Simulation summary

crystal; symmetry; system; theory; remark; result
aqueous oxidation of the Si-Si bond of SiH-Si at a corner of a ten-atom cage cut from silicon and capped with H, as on a (111) face (a cluster model of silicon) by peracetic acid with HF; -; stepwise oxidation mechanism, with 3 additional explicit waters, etchant as a preformed complex at 1 M; ωB97M-V/SMD//B3LYP-D4; this method missed its lab check; "electronic part (gas phase) of the Gibbs activation barrier at 25 °C 108.5 kJ mol⁻¹; ΔΔG‡_solv (continuum model, 25 °C) -41.4 kJ mol⁻¹; zero-point energy contribution to the Gibbs free energy of activation at 25 °C -6.7 kJ mol⁻¹; ΔH_therm contribution to ΔG‡(25 °C) 0.1 kJ mol⁻¹; −TΔS‡ at 25 °C 57.1 kJ mol⁻¹"
OC(O)CHCO* fragmentation step giving CHC(O)O* + CO* on an Rh(100) slab; -; -; optB88-vdW//rev-vdW-DF2; the same calculation in rev-vdW-DF2 missed its lab check; activation energy from the adsorbed reactant 0.83 eV
aqueous-phase Hf–O bond scission in the cluster model Hf(OH)₃–OZr(OH)₃ of doped or mixed HfO₂, etchant OH⁻; -; 3 additional explicit water molecules, 1 M etchant, hydrolysis; LC-ωPBE-D3(BJ)/SMD//B3LYP-D4; "this method missed its lab check; includes the metal's uptake of water; the metal may hold too few waters; forms with a further bridge, which can be much lower, were left out"; "ΔG of the reactant complex vs. separated reactants (25 °C) -128.3 kJ mol⁻¹; ΔG(separated reactants → TS) at 25 °C for Hf–O rupture -65.9 kJ mol⁻¹"
gaseous NbCl5(C2H4); -; name: pentachloro(ethylene)niobium; binary-encounter-Bethe (BEB) theory on Hartree-Fock orbitals with an ωB97M-V threshold; not checked against measurements; "total ionization cross section at an incident electron energy of 12 eV 0.194 Å²; total ionization cross section at an incident electron energy of 15 eV 2.14 Å²; total ionization cross section at an incident electron energy of 20 eV 7.76 Å²; total ionization cross section at an incident electron energy of 30 eV 15.5 Å²; total ionization cross section at an incident electron energy of 50 eV 21.9 Å²; total ionization cross section at an incident electron energy of 70 eV 23.2 Å²"
otherwise H-terminated Si(001)-(2×1) with rebonded SB steps; -; reaction SbH3(g) → SbH2* + H* (dissociative adsorption) at the two atoms of the upper terrace's last dimer (bare Si and bare Si), lateral cell area of 4.73 nm²; rev-vdW-DF2//r²SCAN+rVV10; not checked against measurements; "binding energy before reaction (negative if bound) -0.36 eV; energy change on going from the separated reactants to the product -2.42 eV"
Mo; Im-3m, #229; Mn_Mo-H_i pair, 108-site cell, d_pair = 2.80 Å, 2 host neighbors in common, CN(H–Mo) = 4; DFT (r2SCAN); -; nearest H–Mo separation 1.82 angstrom
uncoated rutile-phase GeO₂(110); -; ordered monolayer of the sulfonic acid C8H18O3S (R-SO3H → RSO3* + H*, R = octyl, H* on a surface anion), coverage 4.2 molecules nm⁻², 3 per surface cell; rev-vdW-DF2; "sensitive to the slab's thickness; not every molecule is bonded to the surface"; "tail gauche bond count 1 per cell; average number of bonds between adsorbate and surface, Nb 1.33 per molecule; average distance from the adsorbate's O to the surface Ge atoms it is bonded to 2.04 angstrom"
Ga on As's site near the interface of pseudomorphic In0.5Ga0.5As on InP(001); -; 9.6 Å into the In0.5Ga0.5As from interface 2, at a site bonded to 2 Ga + 2 In; hybrid DFT (HSE06); "one site in one model; this method missed its lab check"; one third of the trace of the 69Ga hyperfine tensor A, atom with the most spin, charge state -1 -2.4 MHz
interstitial boron near the interface between Si₄O₅N₂ and Si(001); -; 0.5 Å into the amorphous Si4O5N2 from interface 2, bonded to 1 O + 2 Si at charge +1, bonded to 1 N + 1 O + 1 Si at charge -1; TASK; "one site in one model; a metastable level in HSE06; includes a wider rearrangement of the stack; the same calculation in HSE06 missed its lab check"; 0/-1 CTL with respect to the VBM of Si 0.74 eV
RuAl; Pm-3m, #221; kink in the [1-11]-directed step bounding the (110) terrace, bulk-terminated, derived from the (10 7 -2) vicinal with kinks every 12.0 Å and 8.9 Å terraces, the Al-deficient kink, lacking 0.5 Al atoms relative to crystal plus terraces; DFT-PBEsol; may include a rearrangement that the flat terrace's cell can't make; reduction in kink energy due to relaxation 226 meV
monoclinic HfO₂; P2₁/c, #14; Cuᵢ-Sc_Hf, charge +1, spin 1/2, about C1 symmetry, nucleus: Sc with 7 O at 2.05 to 2.33 Å and 1 Cu at 2.51 Å, part of the defect, 2.51 Å from the atom with the most spin; hybrid DFT (HSE06); -; "net unpaired spin inside the atomic Voronoi polyhedron -0.005 electrons; net p-electron spin within the atom's projector augmented-wave sphere -0.001 electrons; d-orbital spin population in the atom's PAW sphere -0.004 electrons"
hydroxylated α-Al2O3(0001), with 15.3 bridging OH per nm²; -; "reaction O-SiHCl2* + H2O → O-SiHCl(OH)* + HCl (co-reactant's ligand exchange; following O-H* + SiHCl3 → O-SiHCl2* + HCl; the grafted Si is bonded to one O of the surface), 1.37 nm² cell"; r²SCAN+rVV10; this method missed its lab check on barriers; "intrinsic activation energy (adsorbed state to transition state) 0.54 eV; energy of the activated complex with the isolated reactants taken as zero -0.16 eV; reverse activation barrier from an intermediate 0.60 eV; overall barrier Eb (biggest climb from any state to a downstream state, up to and including desorption) 0.59 eV"
bare Al(111); -; band of the symmetric C-H stretch of CH3 bonded to N (2 modes per cell) at the reacting site after the step SiMe3* → SiMe2* + Me* (earlier: SiMe3(NMe2) dissociates at its bond to NMe2), 1.1 nm² cell; r²SCAN+rVV10; "such values missed their lab check in r2SCAN+rVV10; the product may have lower forms"; "harmonic vibrational frequency (intensity-weighted average) 2973 cm-1; 0→1 transition wavenumber (Morse oscillator estimate) 2839 cm-1; harmonic freq. (deuterated, H → D) 2132 cm-1"
oxygen vacancy with an added nitrogen atom near the interface of Al₂SiO₅ deposited on GaN(0001); -; interface 1 between GaN (Ga face, (0001)) and amorphous Al₂SiO₅, 0.8 Å into the Al₂SiO₅; DFT (r2SCAN); "one site in one model; a metastable level in HSE06; the glass itself may hold the carrier; the same calculation in HSE06 missed its lab check"; (+1/0) charge transition level above the VBM of GaN 0.16 eV
the reaction HCHO* → CH2* + O* on Ru(0001) precovered with 2.9 CH2CHCH2 per nm²; -; 1.02 nm² cell; r²SCAN+rVV10//rev-vdW-DF2; the same calculation in rev-vdW-DF2 missed its lab check on clean surfaces' barriers; "activation energy from the adsorbed reactant 1.05 eV; activation energy of the reverse reaction from the separately adsorbed products 2.13 eV; ETS(covered) − ETS(clean), both relative to the gas phase 0.02 eV"
In-Zn-O in the amorphous phase (In:Zn at. ratio 5:1); -; In atom (bonded to 6 O at 2.02 to 2.62 Å), quenched sample no. 3, free of defects; DFT (r2SCAN); "such values missed their lab check, which had only other elements; a learned potential made the glass"; "nuclear quadrupole interaction constant C_Q(¹¹⁵In) -339 MHz; asymmetry parameter η of the electric field gradient tensor 0.78"
4H-SiC; P63mc; vanadium (V, which isn't a vacancy) on Si's site next to a vacancy of C, on the hexagonal site of C and the hexagonal site of Si, net spin 0 μB at charge -1 and 1 μB at charge -2, in a metastable form at charge -2; HISS; such values missed their lab check; "classical (Franck-Condon) emission energy for radiative electron capture at charge -1 0.36 eV; vertical photoionization energy for electron emission from charge state -2 1.13 eV; Eem for hole capture at q = -2 (vertical, if radiative) 2.55 eV; vertical photoionisation energy for hole release from charge state -1 3.32 eV"
polar orthorhombic (Pca21) ZrO2 with Sc on 6.25% of the cation sites and Cl on 3.12% of the anion sites; -; stress-free, one quasi-random Zr30Sc2O62Cl2 cell, uniform polarization reversal through the tetragonal structure; DFT (LDA); not checked against measurements; "barrier height for polarization switching 54.8 meV per formula unit; E_reversed − E_initial (dopants fixed in place) 19.6 meV per formula unit; Psp (half the switching charge along c) 54.3 μC cm⁻²"
α-cristobalite SiO2(101) with 4.9 single silanols per nm²; -; reaction OH* + NH3 → NH2* + H2O (surface group's replacement), 1.63 nm² cell; r²SCAN+rVV10; -; newly formed Si–N bond distance in the final state 1.72 angstrom
OH-terminated β-Ga₂O₃(010) with 5.8 terminal OH/nm² plus 5.8 bridging OH/nm²; -; "reaction O-GaEt2* + O3 → O-GaEt(CH2CH2-OOOH)* (oxidant's insertion; following O-H* + GaEt3 → O-GaEt2* + C2H6; the grafted Ga is bonded to one O and one OH of the surface), lateral cell area of 1.37 nm²"; HSE06-D3(BJ)//r²SCAN+rVV10; "not checked against measurements; a higher saddle may lie on the way; a lower path may exist; an electron probably moves on adsorption; one determinant describes ozone poorly; the surface has already gained unpaired spins"; ΔE‡ (from the adsorbed state) 1.44 eV
pre-reaction complex of the gas-phase protolysis WO(OH)₃F + H₂O → WO(OH)₄ + HF; -; singlet state; r²SCAN-D4//ωB97X-D3(BJ); not checked against measurements; ΔH_298 with respect to the isolated reactants -48.8 kJ mol⁻¹
adlayer of atomic C on Al/Cu-terminated η2-CuAl(001) (axes b < c < a); -; lateral cell area: 1.23 nm²; rev-vdW-DF2; "the surface itself rearranges; lies above a mixture of thinner and denser layers in rev-vdW-DF2"; "surface work function at 2.4 adsorbates/nm² 4.36 eV; mean atoms-in-molecules (Bader) net charge per adsorbate at 2.4 per square nanometre -2.21 e; surface work function at 4.1 adsorbates/nm² 4.45 eV; mean atoms-in-molecules (Bader) net charge per adsorbate at 4.1 per square nanometre -2.22 e; surface work function at 6.5 adsorbates/nm² 4.39 eV; mean atoms-in-molecules (Bader) net charge per adsorbate at 6.5 per square nanometre -2.24 e"
aqueous-phase deprotonation [Fe(C₃H₄N₂)₂(H₂O)₄]³⁺ → [Fe(C₃H₄N₂)₂(OH)(H₂O)₃]²⁺ + H⁺; -; ligand, in any protonation state: pyrazole; r²SCAN-D4/SMD//B3LYP-D4 with no outer waters and a literature proton hydration energy; "the same calculation in ωB97M-V/SMD missed its lab check; the method's mean absolute error on like measurements is 4.0 log units"; ionisation constant pKa at 25 °C -5.9
near-interfacial nitrogen vacancy in the Al₂O₃/Al₀.₂₅Ga₀.₇₅N(0001) system; -; 3.5 Å into Al₀.₂₅Ga₀.₇₅N from interface 2, N-face Al₀.₂₅Ga₀.₇₅N (000-1) / Al₂O₃, 4-fold Ga coordination; hybrid DFT (HSE06); one site in one model; "net magnetic moment (spin only) in charge state +2 1 μB; minimum Ga–Ga distance across the vacancy (q = +2) 3.42 angstrom; highest Hirshfeld atomic spin density, on Ga, q = +2 0.18 μB"